DFT results

Crystal & Space group & System & Functional & Remark & Result \\
\hline
Ge$_2$SSe & Pmc2$_1$ & mobile electrons & r2SCAN + spin-orbit coupling & - & thermopower S with 1e+18 carriers/cm³ at 300 K -520 uV/K; thermopower S with 1e+19 carriers/cm³ at 300 K -329 uV/K; thermopower S with 1e+20 carriers/cm³ at 300 K -172 uV/K; thermopower S with 1e+21 carriers/cm³ at 300 K -50 uV/K \\
orthorhombic Dy2B4C & Immm & - & r2SCAN + spin-orbit coupling & The undoped crystal's own electrons and holes change the coefficient by 10 μV/K or more up to 10²¹ per cm³ at 300 K, up to 10²¹ at 600 K and up to 10²¹ at 900 K, and the second set's often at heavier doping and lower temperature too. Those values, of which some even have their sign reversed, hang on the overlap, and on giving electrons and holes the same relaxation time. r2SCAN can close a real gap & intrinsic carrier concentration at 300 K 2.3e+21 per cm³; intrinsic carrier concentration at 600 K 2.4e+21 per cm³; intrinsic carrier concentration at 900 K 2.5e+21 per cm³ \\